[harmonic transition-state theory on r2SCAN+rVV10//rev-vdW-DF2] elementary step SiHF2* → SiHF* + F* on the Ru/Si-terminated (110) surface of RuSi in the CsCl structure type (remark: the same calculation in rev-vdW-DF2 missed its lab check on barriers): base-10 logarithm of the forward reaction rate constant in s⁻¹ at 200 °C = -3.0, base-10 logarithm of the forward reaction rate constant in s⁻¹ at 300 °C = -0.2, base-10 logarithm of the forward reaction rate constant in s⁻¹ at 400 °C = 1.8, log10 of the reverse rate constant in s⁻¹ at 300 °C, per site at unit coverages = 9.6
[r2SCAN+rVV10 on rev-vdW-DF2 geometries] (111) face of bare gold, ordered monolayer of the phosphonic acid C6H7O3P (R-PO(OH)2 → RPO3H* + ½ H2, R = phenyl), Γ = 4.58 molecules nm⁻², 2/cell (remark: this kind of calculation missed its lab check; such changes were mostly too negative; without the herringbone reconstruction): ΔWF upon coating = -1.13 eV
[r²SCAN] interstitial hydrogen in amorphous Ga2O3, q = +1, O–H group with O–Ga = 1.88, 1.96 Å and H···O = 1.87 Å to the next O (remark: a learned potential made the glass; this method's wavenumbers just missed their lab check): harmonic ν(O-H) = 3393 cm^-1, O-H bond length = 0.982 Å, H Bader charge = 0.63 e
[transition-state theory on r2SCAN+rVV10] amorphous Si44O66 cell representing SiOₓ at x = 1.5, reaction Si-O + HF → Si-F + H-O of one molecule with one Si-O bond, for cleavage of one representative 1.63 Å bond between the attacked Si, bound to 3 O and 1 Si, and the leaving O, bridging 2 Si at 137° (remark: not checked against measurements; the glass is a bond-switching model; no tunnelling or back reaction): log10 of the pre-exponential factor in s⁻¹ at 25 °C, including the zero-point contribution = 12.2, lg k at 400 °C (rate constant k in s⁻¹, reactant molecule already beside the bond) = 0.8, lg r at 400 °C (reaction frequency r per bond in s⁻¹, gas uptake equilibrated at 1 bar) = -1.9, log10 of the pre-exponential factor in s⁻¹ at 400 °C, including the zero-point contribution = 12.0, lg k at 900 °C (rate constant k in s⁻¹, reactant molecule already beside the bond) = 5.5, lg r at 900 °C (reaction frequency r per bond in s⁻¹, gas uptake equilibrated at 1 bar) = 1.3
[HSE06 on r2SCAN geometries] a-In–Ga–Zn–O with cation ratio In:Ga:Zn = 3:1:2, O atom (bonded to 2 In and 2 Zn; 3.37 Å from the defect) (the lower in coupling of 2 such) at an O vacancy holding one H (charge +1; as H on metal; the missing O was bonded to 3 In; nearest metals In at 2.1 Å, In at 2.2 Å, In at 2.6 Å, Zn at 3.3 Å and Zn at 3.5 Å) (remark: such values missed their lab check; a learned potential made the glass): C_Q (e²qQ/h) of ¹⁷O = -1.90 MHz
[GGA-PBEsol] Mo at the symmetric (10-11)[1-210] tilt GB in Ru (hcp), solute coverage of 1.52 nm⁻² (remark: the same calculation in r2SCAN missed its lab check): solute segregation energy from its most stable site in bulk Ru to the most favourable segregation site (negative for exothermic segregation) = -0.24 eV
[B3LYP-D4/C-PCM] first transition state in the aqueous cleavage of the Hf-O bond of Hf(OH)3-OTi(OH)3 (a cluster model of doped or mixed HfO2) by HF2⁻, 3 further explicit waters, etchant at 1 mol/L, a path on which the metal first binds the new group; at this point: Hf-F forms (remark: the vibrations don't confirm a saddle): distance between the central Hf and the leaving O = 2.022 Å, forming Hf–F bond distance = 3.186 Å, angle of the bond being formed to the leaving-group bond = 74 deg
[HSE] cubic diamond (carbon), substitutional As next to substitutional Mg, lowest formation energy configuration for each q: relaxation volume in charge state 0 = 18.4 Å³, strain derivative of the formation energy in charge state 0 under tensile biaxial strain in the (001) plane = -952 meV/%, rate of change of the formation energy with uniaxial-stress tensile strain along [110], q = 0, lowest value over orientations = -618 meV/%, rate of change of the formation energy with uniaxial-stress tensile strain along [110], q = 0, highest value over orientations = -325 meV/%
[PBEsol ΔSCF on r2SCAN+rVV10 geometries] clean (110) surface of molybdenum, C atom (in C2H5; bonded to 3 H and C, and to Mo of the surface) of reacted GaEt3 (split into C4H10Ga (on Mo) and C2H5 (on Mo)), adsorbed at an areal density of 0.89/nm² (remark: its lab check passed, but had no case like this; other products may be lower): C 1s binding energy (referenced to the Fermi level, calibrated to one measured line) = 285.02 eV
[r2SCAN+rVV10] amorphous SiO2 with 4.1 OH per nm², MoOCl4 adsorbed on a full inhibitor layer of acetic acid (bound by AcOH + OH* → C2H3O2* + H2O; 3.4 per nm²), less one molecule per cell,, 1.45 nm² cell (remark: one patch of a glass that a learned potential made; the slab has a lower form): closest approach of the molecule's Mo to any inhibitor O atom = 2.29 Å, elevation of the precursor's Mo above the highest non-hydrogen atom of the undisturbed layer = 0.6 Å, net QTAIM (Bader) charge of the adsorbed species = -0.05 e
[r2SCAN with spin–orbit coupling + Boltzmann transport with a constant mean free path] TiRuSi [Ima2], r2SCAN structure, axes c < a < b (remark: the same calculation in r2SCAN missed its lab check; so anisotropic that a polycrystal's value can lie far from the mean): single-band carrier concentration at 295 K from the absolute value of the mean RH = 3.11 ×10²² cm⁻³, Hall mobility per nm of mean free path at 295 K = 0.576 cm²/Vs
[PBE0-D3(BJ)//ωB97X-D3(BJ)] gas-phase dissociative electron attachment e⁻ + Si(tBu)Cl3 → Si(tBu)Cl2 + Cl⁻ (remark: not checked against measurements): minimum energy thermochemically required for the reaction at 0 K = 1.16 eV
[r2SCAN+rVV10 on rescaled rev-vdW-DF2 geometries] chlorine incorporated at one Al lattice site 1.1 Å beneath the Al₃Ti(110) surface (Al-terminated), structural relaxation displaces chlorine from the site (remark: the same calculation in rev-vdW-DF2 missed its lab check on pure metals): formation energy of substitutional Cl on the Al site relative to HCl(g) − 1/2 H2(g) and Al(s) = 1.00 eV, solute segregation energy (zero at the corresponding site 4.0 Å deep, negative where this site is more stable) = -0.75 eV
[ωB97M(2)//PBE0-D3(BJ)] gas-phase reaction TeH(iPr) → TeH2 + propene (remark: not checked against measurements): one-step activation enthalpy at 298 K = 221.2 kJ mol⁻¹
[ωB97M-V//ωB97X-D3(BJ)] gas-phase dissociation TiCp(NH2)3⁺ (rearranged) → TiCp(NH2)2 + NH2⁺ (remark: not checked against measurements): ΔE_diss(0 K) = 6.49 eV
[scalar-relativistic LDA] neutral Ar atom interacting with a neutral Lu atom in vacuum, lowest state found, referenced to the free atoms (remark: not checked against measurements): interaction energy ΔE_int at 1.3 Å = 40.66 eV, interaction energy ΔE_int at 1.4 Å = 27.86 eV, interaction energy ΔE_int at 1.5 Å = 19.12 eV, interaction energy ΔE_int at 1.6 Å = 13.09 eV, interaction energy ΔE_int at 1.8 Å = 6.055 eV, interaction energy ΔE_int at 2 Å = 2.776 eV
[B2GP-PLYP-D3(BJ)//ωB97X-D3(BJ)] dissociative electron attachment to gas-phase Si(CF3)4 producing Si(CF3)3⁻ and CF3 (remark: not checked against measurements): minimum energy thermochemically required for the reaction at 0 K = -0.10 eV
[r2SCAN+rVV10] acetylacetone (enol) adsorbed on amorphous Al2O3 with 7.2 F per nm², coverage 0.90 per nm², intact (remark: one small patch, and a learned potential made the glass; the surface is metastable, as it has a lower form): d_min(O_ads-Al_surf) = 1.81 Å, shortest O-H···F hydrogen bond length, from adsorbate H to acceptor F = 1.47 Å, maximum change in O–H bond length upon adsorption = -0.034 Å, maximum change in C–O bond length upon adsorption = 0.024 Å, largest change in C-C bond length on adsorption = -0.023 Å
[r²SCAN] N_O in amorphous In-Ga-Zn-O (In:Ga:Zn = 4:2:3), relative to half a molecule each of N2 and O2, electron chemical potential at the CBM, O site originally bonded to In at 2.05, 2.10 and 2.11 Å (remark: a learned potential made the glass; not checked against measurements, and a related check on crystals missed; one site in one model): defect formation energy E^f[X^q] for q = +1 = 5.41 eV, defect formation energy E^f[X^q] for q = -1 = 4.52 eV
[DLPNO-CCSD(T)/CBS//B3LYP-D4 plus ωB97M-V/SMD solvation] hydrolysis of the B–F bond in [B(OH)3–F]⁻ by H2O in aqueous solution, 3 further explicit waters, in pure water, dissociative path (remark: this method missed its lab check): maximum Gibbs energy rise from the reactants or any minimum to a later transition state at 25 °C = 47.8 kJ mol⁻¹, log10 of the per-bond transition state theory rate in s⁻¹ at 25 °C in pure H2O = 4.4
[HISS] an O vacancy near the interface of amorphous Al2O3 on amorphous InGaZnO4, 6.6 Å into the amorphous InGaZnO4 from interface 2, total charge +2, reaction: H in the O vacancy + H on a nearby anion → the vacancy + H2 (remark: one path at one site in one model; not checked against measurements): reverse activation energy = 0.96 eV
[HSE06 + transition-state theory with r2SCAN prefactors] hydrogen interstitial defect in a-In-Ga-O, In/Ga = 1/5, average over samples (remark: a learned potential made the glass; the activation energy is too high, to judge by measurements): activation energy of the defect diffusion coefficient, charge +1, 100–400 °C = 1.37 eV
[harmonic transition-state theory on r2SCAN+rVV10//rev-vdW-DF2] reaction W((CH3)3CN)2(N(CH3)2)* → W((CH3)3CN)(N(CH3)2)* + (CH3)3CN* on W(110) (remark: the same calculation in rev-vdW-DF2 missed its lab check on barriers): base-10 logarithm of the forward reaction rate constant in s⁻¹ at 200 °C = 2.3, base-10 logarithm of the forward reaction rate constant in s⁻¹ at 300 °C = 4.1, base-10 logarithm of the forward reaction rate constant in s⁻¹ at 400 °C = 5.4, log10 of the reverse rate constant in s⁻¹ at 300 °C, per site at unit coverages = -8.3
[r²SCAN] indium zinc oxide (amorphous, 2 In per 1 Zn), O atom (bonded to 4 In; 2.95 Å from the defect) at an O vacancy (charge 0; the missing O was bonded to 3 In; nearest metals In at 1.4 Å, In at 2.1 Å, In at 2.4 Å, In at 3.3 Å and In at 3.3 Å) (remark: such values missed their lab check; a learned potential made the glass): C_Q (e²qQ/h) of ¹⁷O = -2.32 MHz, EFG asymmetry parameter η = 0.30